First-principles data

crystal, symmetry, system, method, remark, result, experiment
SnPbS3, "Pm-3m, #221", at 12 gigapascals, r2SCAN, -, "Poisson's ratio ν_H in the Hill approximation 0.319; speed of sound (longitudinal, polycrystalline) 5.335 km s⁻¹; transverse elastic wave velocity in the polycrystal 2.753 km s⁻¹; Debye temperature derived from elastic moduli 329.9 K", -
C2N2S2Se, Pnma, at 0.5 GPa, r²SCAN+D3(BJ), -, first-shell N bond distance (max.) 1.163 Å; relative change in volume ΔV/V_0 -3.450 %, -
BiLaCa2O6, "C2/m, #12", -, PBEsol, -, min. optical phonon freq. at Γ (imag. as negative) -82.15 cm-1, -
Ga2HfFeMn, "I-4m2, #119", -, PBEsol, without LO-TO splitting, maximum zone-center phonon frequency (no LO-TO splitting) 296 cm-1, -
TiSe2, R-3m, -, TM, doubtful: it includes the strain energy of another functional's geometry, heat of formation -1.17 eV/atom, -
chalcopyrite AlCuS2, -, -1% biaxial strain parallel to (110), r2SCAN, -, theoretical band gap E_g 2.22 eV, "unstrained AlCuS2 (chalcopyrite, I-42d): band gap = 3.5 eV (direct)"
Cu2ZnCdGa2S6, P1, -2.4% biaxial strain in the (001) plane, r²SCAN+D3(BJ), -, m_h* (harmonic average over directions) 0.548 m0; energy relative to the unstrained structure 11.39 meV/atom; average in-plane stress (tensile positive) -3.965 GPa, -
ordered Hf0.25Zr0.75S0.25Te1.75, "P3m1, #156", -0.8% biaxial strain parallel to (0001), r²SCAN+D3(BJ), -, density of states within about 0.4 eV of the Fermi energy 0.260 states/eV per atom; energy relative to the unstrained structure 1.336 meV/atom; average in-plane stress (tensile positive) -0.790 GPa, -